Computed values

## ThAsS (space group P4/nmm, #129)
r2SCAN meta-GGA results
volume: 22.6 Å³ per atom